At the r²SCAN level, Ni$_2$Pd$_3$Pt intermetallic [P4/mmm, no. 123] shows a theoretical band gap of 0.0 eV.
According to r²SCAN, a (101) slab of SrLaSiO$_3$N [Pnma, no. 62] has an ionization potential of 4.1 eV.
At the r2SCAN+rVV10 level, ScV2Te3 [P6322] shows a magnetic moment per atom of 0.3 μB/atom.
At the r²SCAN level, dysprosium nickel silicide (Dy$_6$Ni$_{16}$Si$_7$) [Fm$\bar{3}$m, no. 225] shows a mean atomic volume of 14 Å³/atom.